Computed values

formula & symmetry & system & method & remark & result \\
\hline
VLi₃Te₃S & R3m, No. 160 & - & DFT-PBEsol & - & hole effective mass (harmonic mean over directions) 0.777 mₑ; Hill shear modulus 3.89 GPa; E_VRH 10.27 GPa; C11 12.67 GPa; C12 5.39 GPa \\
ordered BaHf₀.₅Zr₀.₅O₃ & P4/mmm, No. 123 & pressure: 1.5 GPa & DFT (LDA) & - & calculated band gap 3.28 eV \\
ordered Zr₀.₂₅Ti₀.₇₅O₂ & Immm, No. 71 & -1% equibiaxial strain in (001) & rigid-ion Morse (force field) & - & energy relative to the unstrained structure 4.082 meV per atom; direction-averaged in-plane stress σ_ip (positive for tension) -6.020 GPa \\
Mo₃TaSe₈ & P6̄m2, No. 187 & -0.8% equibiaxial strain in (0001) & PBE+D3(BJ) & doubtful & c lattice constant 25.41 Å \\
Zn₂Mn₂N & Cmmm, No. 65 & in the unit cell of Mn₂Co₂N & DFT-PBEsol & - & density of states within about 0.2 eV of the Fermi energy 0.826 states/eV per atom; spin polarization near E_F -19.15 %; largest single-site spin moment (m_max) 1.833 μB \\
Sc3TaO7 & C2221 & - & DFT-PBEsol & - & V/N 11.6 Å3/atom \\
ReNbSe₄ & P6̄m2, No. 187 & - & rev-vdW-DF2 & - & mass density 7.848 g cm⁻³; mean distance to the closest neighbouring atom 2.565 Å; lattice parameter a 3.414 Å; c lattice constant 12.47 Å; mean bond length between the Se site and its 3 nearest neighbours 2.565 Å \\
Bi2RuFeO6 & R3 & -1% biaxial strain in the (0001) plane & DFT-PBEsol & - & spin polarization near E_F 24.35 %; largest single-site spin moment (m_max) 3.595 μB; energy relative to the unstrained structure 1.746 meV per atom; direction-averaged in-plane stress σ_ip (positive for tension) -2.203 GPa \\